Computed values

r2SCAN on HSE06 geometries gives a silicon–vacancy defect pair (SiB–VB) in BN in F-43m (charge 0, spin 1, about Cs symmetry, nucleus: B with 4 N at 1.50 to 1.58 Å, 3.09 Å from the atom with the most spin, mean of 2 alike) (remark: in a test radical the isotropic part was over 25% off the all-electron value) an isotropic component of the boron-11 hyperfine interaction of -8.44 MHz and a b(¹¹B) (A∥ = a + 2b) of 0.94 MHz.